Calculated properties

At the r2SCAN level, HfTiN (001) (space group C2/m) (14.5 Å film) shows a specific surface energy of 1.94 J/m².

According to r2SCAN, Y3Ag8 (110) (space group C2/m) (7.6 Å film) (remark: doubtful: the cells may differ in a second way, such as a distortion that only some of them made, so their differences needn't come from the stated change) has a specific surface energy of 0.94 J/m².

At the HSE06 level, NbW3Mo8 (010) (space group Cmmm) (14.1 Å film) (remark: doubtful: it includes the strain energy of another functional's geometry) shows a specific surface energy of 3.89 J/m².

At the WC level, the (110) surface of TiAuAl (space group F-43m) (12.8 Å film) (remark: doubtful: it includes the strain energy of another functional's geometry) shows a specific surface energy of 1.93 J/m².

At the PET-MAD-S 1.6 (machine-learned potential) level, the (001) surface of Pb2STe (space group C2/m) (14.3 Å film) shows a specific surface energy of 0.27 J/m².

According to r2SCAN+SOC, the (10-10) surface of YCuZn (space group P-62m) (6.1 Å film) (remark: doubtful: it includes the strain energy of another functional's geometry) has a specific surface energy of 1.53 J/m².

According to PET-MAD-S 1.6 (machine-learned potential), CsMgBi (100) (space group P4/nmm) (10.0 Å film) has a specific surface energy of 0.37 J/m².

According to MACE-MPA-0 (machine-learned potential), TaV2Co5 (100) (space group I4/mmm) (9.0 Å film) has a specific surface energy of 2.60 J/m².

According to r2SCAN, Ag9Cu (101) (space group P4/mmm) (8.5 Å film) has a specific surface energy of 1.13 J/m².

According to r2SCAN, Ti2NbCN2 (110) (space group I4mm) (8.6 Å film) has a specific surface energy of 1.56 J/m².

According to r2SCAN, Ti5Pd (100) (space group Cmmm) (4.4 Å film) has a specific surface energy of 1.89 J/m².

According to HSEsol, CoTi2Si2 (100) (space group P4/mbm) (8.8 Å film) (remark: doubtful: it includes the strain energy of another functional's geometry) has a specific surface energy of 2.76 J/m².